First-principles data

We ran WC on NbVNi12In2 (I4/mmm) (remark: doubtful: it includes the strain energy of another functional's geometry) and found that its energy relative to the composition-weighted average of VNi6In and NbNi6In in their P4/mmm forms is 3.581 meV per atom.